LaIr2SnP in P4/nmm was studied in r2SCAN, where its unscreened Drude plasma energy equals 3.45 eV, its minimum Drude plasma frequency over polarization directions equals 2.47 eV, its energy of the lowest plasmon mode equals 15.94 eV, its solar absorptivity of the opaque material equals 50 %, its visible light transmission (VLT) through a 10 nm film equals 24 % and its hyperbolic window width equals 0.00 eV. Within r2SCAN shifted to the HSE06 gap + spin-orbit coupling, TlAl(SO4)2 in P-3m1 is found to have a refractive index for 589 nm light polarised normal to the c axis of 1.65 and an index of refraction along c at a wavelength of 589 nm of 1.66. LaNi2SnSb in P4/nmm was studied in r2SCAN, where its V/N equals 20.4 A^3/atom. Fr4CrPo4 in I-42m was studied in r2SCAN+rVV10, where its net magnetization equals 0.00 μB/atom. V2Rh5Pt in Amm2 was studied in r2SCAN, where its elastic stiffness C11 equals 521 GPa, its elastic stiffness C12 equals 172 GPa, its elastic stiffness C13 equals 173 GPa, its elastic stiffness C22 equals 473 GPa, its elastic stiffness C23 equals 177 GPa and its elastic stiffness C33 equals 476 GPa. Cs2PaI2Br4 in C2/m was studied in r2SCAN+rVV10, where its distance to the convex hull equals 8 meV per atom, its E_coh per atom equals 3.72 eV atom⁻¹, its ρ equals 4.92 g/cm³ and its SOC-corrected formation energy equals -1.798 eV atom⁻¹. Within r2SCAN, Rb3Rh2O4 in Cmcm is found to have a hole mass parallel to the c-axis of 3.4 m₀ and a mh* along a of 20 m₀. Within r2SCAN+U, BaSr3Mo4O12 in P4/nmm is found to have a density-of-states mass of conduction electrons of 4.7 m₀, an electron effective density of states (Nc) at 300 K of 2.5e+20 cm^-3, a gap to the next-higher conduction band in the same spin channel of 0.00 eV, an energy of the opposite-spin conduction band minimum above the CBM of 0.07 eV, a hole effective mass mh* of 1.5 m₀ and a valence-band density-of-states effective mass of 2.7 m₀.